{"compound": "isolated Hf adatom at the A step of stepped Re(0001) (square microfacet)", "method": "transition-state theory on r2SCAN+rVV10", "remark": "this method missed its lab check on barriers; only a scale, as the barrier is under 3 kT", "rate per path of hopping on the terrace (250 °C) [s⁻¹]": 7.9e+10, "rate per path of hopping on the terrace (400 °C) [s⁻¹]": 1.5e+11}
{"compound": "isolated Bi adatom at the A step of stepped Cu(111) (square microfacet)", "method": "transition-state theory on RPBE with r2SCAN+rVV10's prefactor", "remark": "the same calculation in r2SCAN+rVV10 missed its lab check on barriers; only a scale, as the barrier is under 3 kT", "rate per path of hopping on the terrace (25 °C) [s⁻¹]": 2.2e+11, "rate per path of hopping on the terrace (100 °C) [s⁻¹]": 3.1e+11, "rate per path of hopping on the terrace (250 °C) [s⁻¹]": 4.4e+11, "rate per path of hopping on the terrace (400 °C) [s⁻¹]": 5.4e+11}
{"compound": "single Ag atom adsorbed at the B step edge (triangular microfacet) of Ti(0001)", "method": "transition-state theory on r2SCAN+rVV10 with PBEsol's prefactor", "remark": "this method missed its lab check on barriers; the program warned about an electronic state; only a scale, as the barrier is under 3 kT", "rate per path of hopping on the terrace (25 °C) [s⁻¹]": 1e+11, "rate per path of hopping on the terrace (100 °C) [s⁻¹]": 1.8e+11, "rate per path of hopping on the terrace (250 °C) [s⁻¹]": 3.2e+11, "rate per path of hopping on the terrace (400 °C) [s⁻¹]": 4.5e+11}
{"compound": "single Al adatom at a densely packed step edge of Ag(100)", "method": "transition-state theory on RPBE with r2SCAN+rVV10's prefactor", "remark": "the same calculation in r2SCAN+rVV10 missed its lab check on barriers", "rate per path of hopping on the terrace (25 °C) [s⁻¹]": 2000, "rate per path of hopping on the terrace (100 °C) [s⁻¹]": 160000, "rate per path of hopping on the terrace (250 °C) [s⁻¹]": 2.5e+07, "rate per path of hopping on the terrace (400 °C) [s⁻¹]": 4e+08}
{"compound": "isolated Mo adatom at the A step of stepped Al(111) (square microfacet)", "method": "transition-state theory on PBEsol with r2SCAN+rVV10's prefactor", "remark": "the same calculation in r2SCAN+rVV10 missed its lab check on barriers; a lower site may have been missed; the adatom is metastable, as it's lower once it enters or rearranges the surface", "rate per path of hopping on the terrace (25 °C) [s⁻¹]": 1e+08, "rate per path of hopping on the terrace (100 °C) [s⁻¹]": 8.6e+08, "rate per path of hopping on the terrace (250 °C) [s⁻¹]": 9.5e+09, "rate per path of hopping on the terrace (400 °C) [s⁻¹]": 3.6e+10}
{"compound": "single Ag adatom at a densely packed step edge of Ir(100)", "method": "transition-state theory on RPBE with r2SCAN+rVV10's prefactor", "remark": "the same calculation in r2SCAN+rVV10 missed its lab check on barriers", "rate per path of hopping on the terrace (25 °C) [s⁻¹]": 1.1e+06, "rate per path of hopping on the terrace (100 °C) [s⁻¹]": 2e+07, "rate per path of hopping on the terrace (250 °C) [s⁻¹]": 5.7e+08, "rate per path of hopping on the terrace (400 °C) [s⁻¹]": 3.6e+09}
{"compound": "a single Mg adatom at a B step (with a triangular microfacet) of Pd(111)", "method": "transition-state theory on r2SCAN+rVV10 with PBEsol's prefactor", "remark": "this method missed its lab check on barriers; the slab's magnetism may be an artefact; only a scale, as the barrier is under 3 kT", "rate per path of hopping on the terrace (250 °C) [s⁻¹]": 3.3e+11, "rate per path of hopping on the terrace (400 °C) [s⁻¹]": 5.4e+11}
{"compound": "isolated Co adatom at the A step of stepped Os(0001) (square microfacet)", "method": "transition-state theory on RPBE with r2SCAN+rVV10's prefactor", "remark": "the same calculation in r2SCAN+rVV10 missed its lab check on barriers", "rate per path of hopping on the terrace (25 °C) [s⁻¹]": 6.3e+06, "rate per path of hopping on the terrace (100 °C) [s⁻¹]": 8.8e+07, "rate per path of hopping on the terrace (250 °C) [s⁻¹]": 1.8e+09, "rate per path of hopping on the terrace (400 °C) [s⁻¹]": 9.4e+09}